Simulation summary

clean β2(2×4) reconstruction of GaAs(001), reaction PH3(g) → PH2* + H* (dissociative adsorption) at the two atoms of one dimer (bare As and bare As), the dimer is a top one, 2.55 nm² cell by r2SCAN+rVV10 → r(P-As), bond formed, in the product geometry 2.33 Å, r(H-As), bond formed, in the product geometry 1.51 Å